Relaxed structures from a DFT study of Mn on Ti's site in TiO2 (I41/amd)

They can include metastable forms and reference structures, such as a clean host or a free molecule. Learned potentials proposed many of the starting structures, and made any amorphous part.

A periodic cell (MnO108Ti53, charge -2, net moment 5 μB), relaxed in HSE06:
162
Lattice="-3.7775 7.5551 9.5809 -7.5551 3.7775 -9.5809 -13.2214 -1.8888 4.7904" pbc="T T T"
O -15.141 2.83 -6.402
O -11.392 2.83 -6.349
O -7.555 2.833 -6.193
Ti -13.215 2.829 -5.977
Ti -9.409 2.829 -5.977
Ti -5.71 2.834 -5.977
O -13.252 4.725 -5.565
O -9.469 4.726 -5.56
O -16.988 2.841 -4.012
O -13.23 2.834 -3.994
O -9.467 2.836 -3.968
O -5.634 2.835 -3.966
O -9.422 6.61 -4.016
Ti -17.006 4.722 -3.598
Ti -13.23 4.716 -3.592
Ti -9.448 4.705 -3.593
O -15.118 4.736 -3.174
O -11.339 4.737 -3.189
O -7.549 4.722 -3.175
O -16.948 0.947 -1.561
O -13.202 0.936 -1.606
O -9.434 0.933 -1.611
O -5.66 0.937 -1.607
O -1.893 0.969 -1.626
O -20.776 4.704 -1.624
O -17.001 4.72 -1.617
O -13.232 4.704 -1.624
O -9.437 4.704 -1.622
O -5.664 4.728 -1.609
O -13.23 8.476 -1.633
O -9.439 8.472 -1.633
Ti -15.13 0.948 -1.185
Ti -7.558 0.941 -1.202
Ti -3.773 0.936 -1.195
Ti -11.34 0.951 -1.198
Ti -18.898 4.722 -1.199
Ti -15.117 4.728 -1.198
Ti -11.336 4.742 -1.211
Ti -7.557 4.726 -1.202
Ti -11.334 8.545 -1.208
O -18.864 2.842 -0.762
O -15.092 2.843 -0.771
O -11.325 2.814 -0.789
O -7.546 2.831 -0.781
O -3.772 2.838 -0.78
O -18.888 6.61 -0.78
O -15.108 6.613 -0.779
O -11.335 6.559 -0.834
O -7.559 6.607 -0.78
O -11.333 8.402 0.693
O -11.325 0.94 0.777
O -7.56 0.943 0.779
O -15.125 0.95 0.793
O -3.795 0.951 0.782
O -18.896 4.73 0.781
O -15.124 4.73 0.779
O -11.331 4.701 0.759
O -7.552 4.719 0.775
O -15.133 8.495 0.779
Ti -18.88 2.825 1.2
Ti -15.105 2.841 1.197
Ti -11.328 2.846 1.178
Ti -7.554 2.83 1.192
Ti -3.774 2.829 1.198
Ti -22.672 6.598 1.191
Ti -18.894 6.606 1.2
Ti -15.111 6.618 1.203
Ti -11.333 6.632 1.161
Ti -7.556 6.611 1.197
Ti -15.096 10.389 1.237
Mn -11.336 10.392 1.197
O -13.222 2.841 1.599
O -9.44 2.831 1.607
O -5.669 2.836 1.615
O -16.998 2.851 1.621
O -20.773 6.623 1.615
O -17.006 6.611 1.624
O -13.23 6.6 1.616
O -9.437 6.596 1.616
O -13.326 10.387 1.703
O -11.332 -0.921 3.157
O -7.56 2.837 3.169
O -3.783 2.827 3.175
O -15.113 2.863 3.17
O -11.324 2.864 3.16
O -18.895 6.607 3.178
O -15.117 6.623 3.177
O -11.33 6.636 3.167
O -7.552 6.614 3.174
Ti -13.218 -0.978 3.582
Ti -9.446 -0.952 3.594
Ti -16.997 2.838 3.594
Ti -13.217 2.827 3.581
Ti -9.451 2.836 3.588
Ti -5.671 2.831 3.591
Ti -1.88 2.828 3.59
Ti -20.783 6.622 3.596
Ti -17.002 6.618 3.597
Ti -13.214 6.613 3.591
Ti -9.455 6.617 3.59
Ti -5.67 6.612 3.597
O -13.218 1.004 3.954
O -9.456 0.951 4.009
O -17.003 4.726 4.017
O -9.44 4.729 4.008
O -5.672 4.719 4.004
O -13.218 4.753 4.007
O -20.802 8.497 4.018
O -17.03 8.491 4.025
O -13.245 8.499 4.029
O -9.416 8.495 4.028
O -13.22 -0.84 5.483
O -13.221 2.863 5.549
O -17.002 2.836 5.57
O -9.444 2.84 5.561
O -5.684 2.832 5.564
O -20.762 6.603 5.57
O -16.997 6.606 5.579
O -13.211 6.616 5.577
O -9.457 6.607 5.571
O -5.666 6.605 5.57
Ti -13.222 0.931 5.949
Ti -16.996 4.721 5.994
Ti -13.219 4.72 5.978
Ti -9.439 4.728 5.986
Ti -5.659 4.714 5.985
Ti -20.798 8.5 6.025
Ti -17.012 8.495 6.008
Ti -13.227 8.498 5.995
Ti -9.431 8.506 5.995
O -15.117 0.962 6.404
O -11.329 0.967 6.406
O -18.885 4.718 6.41
O -15.109 4.727 6.406
O -11.332 4.723 6.41
O -7.563 4.731 6.404
O -3.78 4.69 6.361
O -18.867 8.498 6.426
O -15.106 8.491 6.408
O -11.326 8.507 6.411
O -7.555 8.477 6.411
O -22.568 8.499 6.493
O -16.997 4.713 7.967
O -13.219 4.717 7.966
O -9.443 4.722 7.966
Ti -15.107 4.724 8.388
Ti -11.336 4.726 8.383
Ti -7.556 4.732 8.385
O -3.778 6.611 8.588
O -15.103 2.826 8.792
O -18.87 6.604 8.807
O -15.099 6.6 8.796
O -11.328 6.608 8.8
O -7.537 6.61 8.809
O -15.118 4.715 10.356
O -11.334 4.721 10.357
Ti -18.871 6.614 10.779
Ti -15.109 6.616 10.771
Ti -11.331 6.608 10.789
O -17.002 6.634 11.153
O -13.227 6.6 11.189
O -9.473 6.61 11.217

A periodic cell (MnO108Ti53, net moment 3 μB), relaxed in HSE06:
162
Lattice="-3.7775 7.5551 9.5809 -7.5551 3.7775 -9.5809 -13.2214 -1.8888 4.7904" pbc="T T T"
O -7.555 2.832 -6.494
O -15.098 2.836 -6.409
O -11.305 2.835 -6.437
Ti -13.22 2.838 -6.006
Ti -9.443 2.837 -6.02
Ti -5.668 2.833 -6.024
O -13.208 4.721 -5.571
O -9.436 4.722 -5.576
O -16.995 2.837 -4.016
O -13.217 2.834 -4.019
O -9.431 2.832 -4.036
O -5.686 2.833 -4.037
O -9.458 6.611 -4.009
Ti -16.991 4.72 -3.59
Ti -13.21 4.718 -3.593
Ti -9.446 4.717 -3.599
O -15.103 4.72 -3.173
O -11.329 4.715 -3.17
O -7.558 4.723 -3.176
O -17.022 0.941 -1.645
O -13.226 0.944 -1.621
O -9.446 0.946 -1.62
O -5.669 0.95 -1.624
O -1.889 0.937 -1.61
O -20.776 4.726 -1.606
O -16.993 4.719 -1.614
O -13.213 4.725 -1.613
O -9.446 4.725 -1.615
O -5.668 4.716 -1.623
O -13.218 8.504 -1.606
O -9.444 8.506 -1.606
Ti -15.109 0.942 -1.216
Ti -11.331 0.943 -1.198
Ti -7.557 0.946 -1.202
Ti -3.782 0.953 -1.202
Ti -18.881 4.72 -1.197
Ti -15.104 4.717 -1.197
Ti -11.33 4.721 -1.179
Ti -7.558 4.721 -1.201
Ti -11.333 8.501 -1.162
O -18.892 2.83 -0.79
O -15.113 2.825 -0.783
O -11.332 2.838 -0.775
O -7.558 2.832 -0.779
O -3.779 2.835 -0.781
O -18.884 6.61 -0.778
O -15.107 6.605 -0.781
O -11.329 6.634 -0.751
O -7.552 6.607 -0.781
O -11.332 10.389 -0.692
O -15.103 0.941 0.775
O -11.339 0.945 0.779
O -7.555 0.945 0.777
O -3.782 0.949 0.772
O -18.885 4.717 0.777
O -15.108 4.715 0.777
O -11.334 4.725 0.785
O -7.555 4.721 0.777
O -15.112 8.494 0.773
O -11.333 8.522 0.833
Ti -18.889 2.825 1.19
Ti -15.106 2.822 1.198
Ti -11.337 2.838 1.205
Ti -7.554 2.831 1.199
Ti -3.777 2.833 1.198
Ti -22.669 6.613 1.206
Ti -18.886 6.607 1.196
Ti -15.108 6.604 1.195
Ti -11.332 6.634 1.223
Ti -7.551 6.607 1.198
Ti -15.081 10.387 1.17
Mn -11.332 10.388 1.197
O -17 2.824 1.613
O -13.222 2.829 1.624
O -9.446 2.835 1.622
O -5.668 2.836 1.618
O -20.78 6.604 1.616
O -16.999 6.608 1.613
O -13.225 6.607 1.621
O -9.439 6.608 1.623
O -13.198 10.39 1.561
O -11.332 -0.949 3.185
O -15.109 2.82 3.176
O -11.337 2.822 3.182
O -7.554 2.832 3.176
O -3.779 2.834 3.175
O -18.886 6.61 3.171
O -15.112 6.605 3.174
O -11.334 6.603 3.183
O -7.551 6.608 3.176
Ti -13.225 -0.945 3.625
Ti -9.446 -0.936 3.588
Ti -17.003 2.835 3.589
Ti -13.226 2.832 3.61
Ti -9.445 2.835 3.594
Ti -5.668 2.838 3.596
Ti -1.897 2.838 3.597
Ti -20.778 6.605 3.591
Ti -17.001 6.612 3.591
Ti -13.229 6.614 3.597
Ti -9.438 6.612 3.594
Ti -5.665 6.614 3.596
O -13.223 0.917 4.041
O -9.438 0.946 4.011
O -16.998 4.721 4.009
O -13.224 4.711 4.014
O -9.443 4.72 4.014
O -5.66 4.723 4.018
O -20.769 8.501 4.002
O -16.988 8.504 4.004
O -13.216 8.499 4
O -9.45 8.5 4.001
O -13.222 -0.968 5.624
O -17.002 2.835 5.567
O -13.222 2.827 5.577
O -9.442 2.833 5.572
O -5.658 2.834 5.572
O -20.774 6.606 5.563
O -17.001 6.613 5.564
O -13.228 6.611 5.565
O -9.437 6.614 5.569
O -5.667 6.614 5.571
Ti -13.22 0.915 6.016
Ti -16.997 4.721 5.987
Ti -13.221 4.71 5.99
Ti -9.44 4.72 5.99
Ti -5.658 4.723 5.996
Ti -20.8 8.499 5.962
Ti -17.004 8.504 5.98
Ti -13.224 8.501 5.979
Ti -9.446 8.503 5.98
O -15.115 0.949 6.414
O -11.327 0.946 6.413
O -18.886 4.722 6.408
O -15.111 4.722 6.409
O -11.332 4.726 6.406
O -7.55 4.72 6.408
O -3.777 4.743 6.432
O -22.687 8.5 6.353
O -18.891 8.501 6.4
O -15.111 8.506 6.406
O -11.336 8.497 6.403
O -7.555 8.514 6.404
O -16.998 4.725 7.965
O -13.222 4.719 7.965
O -9.443 4.718 7.963
Ti -15.112 4.724 8.387
Ti -11.333 4.722 8.383
Ti -7.554 4.716 8.383
O -15.115 2.836 8.809
O -18.891 6.613 8.801
O -15.112 6.613 8.805
O -11.33 6.611 8.801
O -7.559 6.611 8.792
O -15.108 4.725 10.363
O -11.336 4.722 10.36
Ti -18.882 6.613 10.785
Ti -15.111 6.614 10.788
Ti -11.32 6.61 10.776
O -16.998 6.598 11.222
O -13.221 6.618 11.202
O -9.437 6.612 11.19

A periodic cell (MnO108Ti53, charge +1, net moment 2 μB), relaxed in HSE06:
162
Lattice="-3.7775 7.5551 9.5809 -7.5551 3.7775 -9.5809 -13.2214 -1.8888 4.7904" pbc="T T T"
O -11.265 2.835 -6.496
O -7.608 2.832 -6.523
O -15.097 2.835 -6.405
Ti -13.24 2.837 -5.968
Ti -5.681 2.834 -6.02
Ti -9.448 2.836 -5.891
O -13.193 4.72 -5.574
O -9.441 4.734 -5.573
O -16.998 2.836 -4.016
O -13.22 2.834 -4.029
O -9.443 2.832 -4.037
O -5.696 2.833 -4.04
O -9.456 6.62 -4.001
Ti -16.991 4.729 -3.588
Ti -13.211 4.737 -3.588
Ti -9.445 4.775 -3.582
O -15.104 4.721 -3.171
O -11.331 4.718 -3.169
O -7.561 4.726 -3.175
O -17.032 0.942 -1.639
O -13.23 0.948 -1.623
O -9.452 0.94 -1.624
O -1.888 0.908 -1.61
O -5.677 0.966 -1.627
O -20.776 4.73 -1.607
O -16.994 4.721 -1.613
O -13.216 4.731 -1.613
O -9.447 4.739 -1.615
O -5.669 4.71 -1.624
O -13.214 8.533 -1.605
O -9.435 8.491 -1.611
Ti -15.116 0.947 -1.207
Ti -11.336 0.95 -1.195
Ti -3.772 0.95 -1.215
Ti -7.551 0.954 -1.2
Ti -18.883 4.72 -1.195
Ti -15.11 4.72 -1.196
Ti -11.334 4.72 -1.18
Ti -7.553 4.72 -1.197
Ti -11.324 8.494 -1.176
O -18.91 2.827 -0.792
O -15.117 2.83 -0.781
O -11.332 2.842 -0.776
O -7.568 2.834 -0.78
O -3.783 2.825 -0.774
O -18.886 6.609 -0.779
O -15.11 6.615 -0.775
O -11.332 6.636 -0.751
O -7.544 6.606 -0.779
O -11.248 10.388 -0.713
O -15.103 0.943 0.774
O -11.341 0.95 0.777
O -7.568 0.945 0.773
O -3.722 0.928 0.78
O -18.879 4.717 0.778
O -15.108 4.72 0.78
O -11.333 4.727 0.787
O -7.551 4.719 0.78
O -15.052 8.516 0.782
O -11.343 8.527 0.828
Ti -15.27 10.386 1.14
Ti -18.891 2.827 1.19
Ti -15.109 2.825 1.2
Ti -11.334 2.842 1.209
Ti -7.557 2.831 1.201
Ti -3.773 2.836 1.197
Ti -22.66 6.638 1.208
Ti -18.884 6.61 1.193
Ti -15.103 6.601 1.195
Ti -11.326 6.626 1.224
Ti -7.552 6.605 1.198
Mn -11.265 10.384 1.164
O -13.153 10.386 1.326
O -17.002 2.822 1.613
O -13.223 2.832 1.626
O -9.446 2.837 1.623
O -5.662 2.813 1.613
O -20.774 6.61 1.614
O -16.992 6.631 1.608
O -13.221 6.602 1.625
O -9.44 6.612 1.62
O -11.329 -0.928 3.182
O -15.112 2.814 3.176
O -11.336 2.819 3.182
O -7.55 2.833 3.174
O -3.778 2.843 3.175
O -18.88 6.609 3.169
O -15.11 6.594 3.174
O -11.333 6.596 3.183
O -7.553 6.612 3.176
Ti -13.219 -0.941 3.619
Ti -9.453 -0.934 3.613
Ti -17.004 2.832 3.588
Ti -13.226 2.829 3.602
Ti -9.443 2.839 3.596
Ti -5.665 2.839 3.591
Ti -1.897 2.85 3.591
Ti -20.771 6.601 3.591
Ti -16.998 6.608 3.586
Ti -13.228 6.597 3.589
Ti -9.438 6.612 3.596
Ti -5.666 6.614 3.59
O -13.227 0.915 4.041
O -9.431 0.949 4.016
O -16.999 4.717 4.008
O -13.225 4.704 4.017
O -9.442 4.721 4.015
O -5.66 4.724 4.016
O -20.77 8.499 4.006
O -16.972 8.505 4.001
O -13.221 8.485 4.003
O -9.469 8.504 3.998
O -13.236 -0.976 5.619
O -17.003 2.829 5.568
O -13.22 2.82 5.581
O -9.444 2.835 5.575
O -5.658 2.834 5.572
O -20.772 6.607 5.565
O -17.005 6.613 5.563
O -13.232 6.6 5.575
O -9.433 6.617 5.57
O -5.667 6.616 5.568
Ti -13.214 0.92 6.018
Ti -17 4.716 5.985
Ti -13.223 4.688 5.998
Ti -9.445 4.722 5.991
Ti -5.655 4.732 5.99
Ti -13.226 8.443 5.993
Ti -20.77 8.49 5.964
Ti -16.995 8.488 5.984
Ti -9.457 8.505 5.98
O -11.328 0.939 6.412
O -15.111 0.953 6.417
O -18.887 4.72 6.407
O -15.114 4.718 6.408
O -11.333 4.726 6.403
O -7.546 4.717 6.409
O -3.775 4.741 6.429
O -22.686 8.498 6.362
O -18.895 8.502 6.4
O -15.116 8.502 6.404
O -11.342 8.494 6.398
O -7.555 8.521 6.403
O -17 4.727 7.963
O -13.224 4.715 7.963
O -9.447 4.704 7.962
Ti -15.113 4.728 8.381
Ti -11.327 4.718 8.379
Ti -7.543 4.718 8.367
O -15.114 2.841 8.812
O -18.895 6.615 8.801
O -15.118 6.616 8.806
O -11.341 6.611 8.799
O -7.643 6.612 8.766
O -15.11 4.731 10.367
O -11.345 4.723 10.357
Ti -18.894 6.611 10.776
Ti -15.138 6.623 10.783
Ti -11.405 6.609 10.76
O -17 6.606 11.218
O -13.23 6.618 11.2
O -9.473 6.612 11.173

A periodic cell (MnO108Ti53, net moment 3 μB), relaxed in HSE06:
162
Lattice="-3.7775 7.5551 9.5809 -7.5551 3.7775 -9.5809 -13.2214 -1.8888 4.7904" pbc="T T T"
O -7.557 2.832 -6.497
O -15.1 2.836 -6.411
O -11.307 2.835 -6.439
Ti -13.221 2.838 -6.008
Ti -9.444 2.837 -6.023
Ti -5.669 2.834 -6.026
O -13.209 4.721 -5.574
O -9.438 4.723 -5.578
O -16.997 2.837 -4.019
O -13.219 2.834 -4.022
O -9.432 2.833 -4.039
O -5.688 2.833 -4.04
O -9.459 6.611 -4.012
Ti -16.993 4.721 -3.593
Ti -13.211 4.718 -3.596
Ti -9.447 4.717 -3.602
O -15.104 4.72 -3.175
O -11.33 4.716 -3.172
O -7.56 4.723 -3.178
O -17.023 0.941 -1.647
O -13.227 0.944 -1.623
O -9.448 0.946 -1.623
O -5.671 0.95 -1.626
O -1.89 0.938 -1.612
O -20.778 4.726 -1.609
O -16.994 4.719 -1.617
O -13.214 4.725 -1.615
O -9.447 4.725 -1.618
O -5.669 4.716 -1.626
O -13.22 8.504 -1.608
O -9.445 8.506 -1.609
Ti -15.11 0.942 -1.219
Ti -11.332 0.943 -1.2
Ti -7.558 0.946 -1.204
Ti -3.783 0.953 -1.205
Ti -18.882 4.721 -1.2
Ti -15.106 4.717 -1.2
Ti -11.331 4.721 -1.182
Ti -7.559 4.721 -1.203
Ti -11.334 8.501 -1.164
O -18.893 2.831 -0.792
O -15.114 2.825 -0.785
O -11.333 2.838 -0.777
O -7.559 2.833 -0.782
O -3.78 2.836 -0.783
O -18.885 6.611 -0.78
O -15.108 6.605 -0.783
O -11.33 6.634 -0.753
O -7.553 6.607 -0.784
O -11.333 10.389 -0.694
O -15.105 0.941 0.772
O -11.34 0.945 0.777
O -7.557 0.946 0.774
O -3.783 0.949 0.769
O -18.887 4.717 0.775
O -15.109 4.715 0.775
O -11.336 4.725 0.783
O -7.556 4.721 0.775
O -15.114 8.494 0.77
O -11.334 8.522 0.83
Ti -18.89 2.826 1.187
Ti -15.107 2.822 1.196
Ti -11.339 2.838 1.203
Ti -7.556 2.832 1.197
Ti -3.779 2.833 1.195
Ti -22.67 6.613 1.203
Ti -18.888 6.608 1.193
Ti -15.11 6.604 1.192
Ti -11.334 6.634 1.221
Ti -7.553 6.608 1.195
Ti -15.082 10.387 1.167
Mn -11.333 10.388 1.195
O -17.001 2.825 1.611
O -13.224 2.829 1.621
O -9.447 2.835 1.62
O -5.669 2.837 1.616
O -20.781 6.604 1.614
O -17 6.609 1.611
O -13.226 6.607 1.619
O -9.441 6.609 1.62
O -13.199 10.39 1.559
O -11.333 -0.949 3.183
O -15.111 2.82 3.174
O -11.338 2.823 3.179
O -7.555 2.833 3.174
O -3.781 2.835 3.173
O -18.887 6.611 3.169
O -15.113 6.605 3.172
O -11.335 6.603 3.181
O -7.553 6.608 3.174
Ti -13.226 -0.945 3.622
Ti -9.447 -0.936 3.586
Ti -17.004 2.835 3.587
Ti -13.227 2.832 3.608
Ti -9.447 2.836 3.592
Ti -5.669 2.838 3.594
Ti -1.898 2.838 3.595
Ti -20.779 6.606 3.589
Ti -17.002 6.613 3.589
Ti -13.231 6.613 3.594
Ti -9.439 6.613 3.592
Ti -5.666 6.614 3.593
O -13.224 0.918 4.039
O -9.439 0.946 4.009
O -16.999 4.721 4.006
O -13.225 4.711 4.011
O -9.445 4.721 4.012
O -5.661 4.724 4.016
O -20.77 8.501 4
O -16.989 8.504 4.001
O -13.217 8.499 3.998
O -9.452 8.5 3.999
O -13.224 -0.968 5.622
O -17.003 2.835 5.565
O -13.224 2.827 5.574
O -9.443 2.834 5.57
O -5.659 2.834 5.57
O -20.775 6.607 5.56
O -17.002 6.613 5.561
O -13.229 6.611 5.562
O -9.438 6.614 5.566
O -5.668 6.615 5.568
Ti -13.221 0.915 6.013
Ti -16.998 4.722 5.984
Ti -13.222 4.71 5.988
Ti -9.442 4.721 5.987
Ti -5.659 4.724 5.993
Ti -20.801 8.5 5.96
Ti -17.005 8.505 5.978
Ti -13.225 8.5 5.976
Ti -9.447 8.504 5.977
O -15.116 0.949 6.412
O -11.328 0.947 6.411
O -18.888 4.723 6.406
O -15.112 4.723 6.406
O -11.333 4.726 6.404
O -7.551 4.72 6.406
O -3.778 4.743 6.429
O -22.689 8.5 6.35
O -18.892 8.502 6.398
O -15.112 8.506 6.404
O -11.337 8.498 6.401
O -7.556 8.514 6.402
O -16.999 4.726 7.962
O -13.223 4.719 7.963
O -9.445 4.718 7.961
Ti -15.113 4.724 8.384
Ti -11.334 4.722 8.381
Ti -7.555 4.715 8.38
O -15.116 2.837 8.807
O -18.892 6.614 8.798
O -15.113 6.614 8.803
O -11.331 6.611 8.798
O -7.56 6.611 8.789
O -15.109 4.725 10.36
O -11.338 4.722 10.358
Ti -18.884 6.613 10.782
Ti -15.112 6.614 10.785
Ti -11.322 6.611 10.774
O -16.999 6.598 11.22
O -13.222 6.618 11.199
O -9.439 6.612 11.187

A periodic cell (MnO108Ti53, net moment 3 μB), relaxed in HSE06:
162
Lattice="-3.7775 7.5551 9.5809 -7.5551 3.7775 -9.5809 -13.2214 -1.8888 4.7904" pbc="T T T"
O -7.556 2.833 -6.495
O -15.099 2.836 -6.41
O -11.305 2.835 -6.437
Ti -13.22 2.838 -6.007
Ti -9.443 2.837 -6.021
Ti -5.668 2.834 -6.024
O -13.208 4.722 -5.572
O -9.437 4.723 -5.577
O -16.996 2.838 -4.017
O -13.218 2.835 -4.02
O -9.432 2.833 -4.037
O -5.687 2.833 -4.038
O -9.458 6.611 -4.01
Ti -16.992 4.721 -3.591
Ti -13.211 4.719 -3.594
Ti -9.446 4.717 -3.6
O -15.104 4.72 -3.173
O -11.33 4.716 -3.171
O -7.559 4.723 -3.176
O -17.022 0.941 -1.645
O -13.227 0.945 -1.621
O -9.447 0.947 -1.621
O -1.889 0.938 -1.611
O -5.67 0.95 -1.624
O -20.777 4.726 -1.607
O -16.993 4.719 -1.615
O -13.214 4.726 -1.613
O -9.447 4.726 -1.616
O -5.668 4.716 -1.624
O -13.219 8.505 -1.606
O -9.445 8.507 -1.607
Ti -15.11 0.942 -1.217
Ti -11.332 0.943 -1.198
Ti -7.558 0.946 -1.202
Ti -3.783 0.953 -1.203
Ti -18.881 4.721 -1.198
Ti -15.105 4.717 -1.198
Ti -11.33 4.721 -1.18
Ti -7.558 4.721 -1.201
Ti -11.334 8.502 -1.163
O -18.892 2.831 -0.79
O -15.114 2.825 -0.783
O -11.333 2.838 -0.775
O -7.559 2.833 -0.78
O -3.779 2.836 -0.781
O -18.884 6.611 -0.779
O -15.107 6.605 -0.782
O -11.329 6.634 -0.751
O -7.552 6.607 -0.782
O -11.332 10.389 -0.692
O -15.104 0.941 0.774
O -11.34 0.945 0.779
O -7.556 0.946 0.776
O -3.782 0.95 0.771
O -18.886 4.718 0.776
O -15.108 4.716 0.776
O -11.335 4.726 0.785
O -7.556 4.721 0.777
O -15.113 8.494 0.772
O -11.333 8.522 0.832
Ti -18.889 2.826 1.189
Ti -15.106 2.823 1.197
Ti -11.338 2.839 1.204
Ti -7.555 2.832 1.198
Ti -3.778 2.834 1.197
Ti -22.67 6.613 1.205
Ti -18.887 6.608 1.195
Ti -15.109 6.604 1.194
Ti -11.333 6.635 1.222
Ti -7.552 6.608 1.197
Ti -15.08 10.387 1.169
Mn -11.332 10.388 1.197
O -17 2.825 1.613
O -13.223 2.83 1.623
O -9.446 2.836 1.621
O -5.668 2.837 1.618
O -20.78 6.604 1.616
O -16.999 6.609 1.612
O -13.226 6.608 1.62
O -9.44 6.609 1.622
O -13.198 10.39 1.56
O -11.332 -0.949 3.184
O -15.11 2.82 3.175
O -11.337 2.823 3.181
O -7.554 2.833 3.176
O -3.78 2.835 3.175
O -18.886 6.61 3.171
O -15.112 6.605 3.173
O -11.334 6.603 3.182
O -7.552 6.608 3.175
Ti -13.225 -0.945 3.624
Ti -9.446 -0.936 3.588
Ti -17.004 2.836 3.589
Ti -13.226 2.832 3.61
Ti -9.446 2.836 3.594
Ti -5.668 2.838 3.596
Ti -1.897 2.838 3.597
Ti -20.778 6.605 3.59
Ti -17.002 6.613 3.59
Ti -13.23 6.614 3.596
Ti -9.439 6.613 3.594
Ti -5.666 6.614 3.595
O -13.223 0.918 4.041
O -9.438 0.947 4.011
O -16.998 4.721 4.008
O -13.225 4.711 4.013
O -9.444 4.721 4.013
O -5.66 4.724 4.017
O -20.769 8.501 4.002
O -16.988 8.504 4.003
O -13.217 8.499 4
O -9.451 8.5 4
O -13.223 -0.968 5.624
O -17.002 2.835 5.566
O -13.223 2.827 5.576
O -9.442 2.834 5.572
O -5.658 2.835 5.572
O -20.774 6.607 5.562
O -17.002 6.613 5.563
O -13.229 6.611 5.564
O -9.437 6.615 5.568
O -5.668 6.615 5.57
Ti -13.22 0.915 6.015
Ti -16.998 4.722 5.986
Ti -13.222 4.71 5.99
Ti -9.441 4.721 5.989
Ti -5.659 4.724 5.995
Ti -20.801 8.499 5.961
Ti -17.005 8.505 5.98
Ti -13.225 8.5 5.978
Ti -9.446 8.504 5.979
O -15.115 0.95 6.413
O -11.327 0.947 6.412
O -18.887 4.722 6.407
O -15.112 4.723 6.408
O -11.333 4.726 6.406
O -7.551 4.721 6.408
O -3.778 4.743 6.431
O -22.688 8.5 6.352
O -18.891 8.502 6.4
O -15.111 8.506 6.406
O -11.336 8.498 6.403
O -7.556 8.514 6.404
O -16.999 4.726 7.964
O -13.222 4.72 7.965
O -9.444 4.719 7.963
Ti -15.112 4.725 8.386
Ti -11.333 4.723 8.383
Ti -7.555 4.716 8.382
O -15.116 2.837 8.808
O -18.891 6.614 8.8
O -15.112 6.614 8.805
O -11.33 6.612 8.8
O -7.559 6.611 8.791
O -15.108 4.726 10.362
O -11.337 4.722 10.359
Ti -18.883 6.613 10.784
Ti -15.111 6.614 10.788
Ti -11.32 6.611 10.775
O -16.998 6.599 11.221
O -13.221 6.618 11.201
O -9.438 6.612 11.189
